DFT results

CuAu-ordered Ga2AsSb (space group P-4m2); SevenNet-l3i5 (machine-learned potential); average volume per atom: 26.6 A^3/atom
Ta4Ge3C (space group Pm); PET-OMAD-S (machine-learned potential); heat of formation: 0.12 eV/atom
ZnTiCl6 (zinc titanium chloride) (space group R-3); PBEsol; calculated band gap: 1.73 eV
Ni2Cu2N (nickel copper nitride) (space group P4/mmm), +1.6% axial strain in the [110] direction; PBEsol (remark: doubtful); density of states N(E) averaged over approximately EF ± 0.2 eV: 0.668 states/eV per atom; electron spin polarization in an energy window around EF: -33.66 %